When a Zn atom (bonded to 3 O; to 4 O without the defect; 1.79 Å from the defect) at an O vacancy holding one H (charge -1; as H on metal; the missing O was bonded to 4 Zn; nearest metals Zn at 1.8 Å, Zn at 1.8 Å, Zn at 2.0 Å, Zn at 2.2 Å and Ga at 3.1 Å) in a-Ga-Zn-O (cation ratio Ga:Zn = 1:2) is calculated with LAK on r²SCAN geometries (remark: such values missed their lab check; a learned potential made the glass; it may ionize in a larger cell; metals trap two of the electrons, and in HSE06 such forms are almost never as stable as charge +1), the ⁶⁷Zn quadrupole coupling C_Q (eQV_zz/h) is -22.1 MHz.
When a Zn atom (bonded to 3 O; to 4 O without the defect; 1.66 Å from the defect) at an O vacancy holding one H (charge -1; as H on metal; the missing O was bonded to 1 In, 1 Ga and 1 Zn; nearest metals Zn at 1.7 Å, Ga at 1.7 Å, In at 2.3 Å, In at 2.8 Å and Zn at 3.2 Å) in amorphous 2:1:3 indium-gallium-zinc oxide is calculated with r2SCAN (remark: such values missed their lab check; a learned potential made the glass; it may ionize in a larger cell; metals trap two of the electrons, and in HSE06 such forms are almost never as stable as charge +1; the sign means little, as η is near 1), the ⁶⁷Zn quadrupole coupling C_Q (eQV_zz/h) is 11.0 MHz and the quadrupolar asymmetry is 0.97.
We ran HSE06 on r²SCAN geometries on a Zn atom (bonded to 4 O at 1.93 to 2.05 Å) in a-In-Zn-O (cation ratio In:Zn = 1:3) (pristine, quenched model 5) (remark: such values missed their lab check; a learned potential made the glass; the sign means little, as η is near 1) and found that its ⁶⁷Zn quadrupole coupling C_Q (eQV_zz/h) is 21.5 MHz.
When a Zn atom (bonded to 4 O; to 5 O without the defect; 3.78 Å from the defect) at interstitial H (charge -1; as H on metal; nearest metals Ga at 1.5 Å, Zn at 2.1 Å, Ga at 2.7 Å, Zn at 2.9 Å and Ga at 3.1 Å) in a-Ga-Zn-O (cation ratio Ga:Zn = 1:1) is calculated with HSE06 on r²SCAN geometries (remark: such values missed their lab check; a learned potential made the glass; usually not the lowest form at this charge), the ⁶⁷Zn quadrupole coupling C_Q (eQV_zz/h) is 41.7 MHz.
We ran LAK on r²SCAN geometries on a Zn atom (bonded to 4 O; 3.53 Å from the defect) at interstitial H (charge -1; as H on metal; nearest metals Zn at 1.6 Å, Zn at 1.7 Å, Zn at 2.4 Å, Zn at 2.4 Å and Zn at 3.0 Å) in a-Ga-Zn-O (cation ratio Ga:Zn = 1:5) (remark: such values missed their lab check; a learned potential made the glass; usually not the lowest form at this charge) and found that its ⁶⁷Zn quadrupole coupling C_Q (eQV_zz/h) is 13.0 MHz.
We ran r2SCAN on a Zn atom (bonded to 4 O; 3.66 Å from the defect) at an O vacancy (charge 0; the missing O was bonded to 1 In and 3 Zn; nearest metals Zn at 1.6 Å, Zn at 2.1 Å, Zn at 2.3 Å, In at 2.6 Å and Zn at 3.3 Å) in a-In-Zn-O (cation ratio In:Zn = 1:5) (remark: such values missed their lab check; a learned potential made the glass) and found that its ⁶⁷Zn quadrupole coupling C_Q (eQV_zz/h) is 16.6 MHz and its quadrupolar asymmetry is 0.50.
When a Zn atom (bonded to 4 O; 3.68 Å from the defect) at an O vacancy with one H 3.6 Å away (charge -1; as H on metal; the missing O was bonded to 4 Zn; the metals nearest to the vacant site are Zn at 1.6 Å, In at 1.6 Å, Zn at 1.9 Å, Zn at 3.3 Å and Zn at 3.5 Å) in amorphous 1:3:6 indium-gallium-zinc oxide is calculated with r2SCAN (remark: such values missed their lab check; a learned potential made the glass; metals trap two of the electrons, and in HSE06 such forms are almost never as stable as charge +1), the ⁶⁷Zn quadrupole coupling C_Q (eQV_zz/h) is 12.1 MHz and the quadrupolar asymmetry is 0.35.
We ran HSE06 on r²SCAN geometries on a Zn atom (bonded to 4 O; 3.55 Å from the defect) at interstitial H (charge -1; as a hydroxyl; nearest metals Ga at 2.4 Å, Ga at 2.6 Å, Ga at 2.9 Å, Zn at 3.0 Å and Ga at 3.1 Å) in a-Ga-Zn-O (cation ratio Ga:Zn = 2:1) (remark: such values missed their lab check; a learned potential made the glass; metals trap two of the electrons) and found that its ⁶⁷Zn quadrupole coupling C_Q (eQV_zz/h) is 12.7 MHz.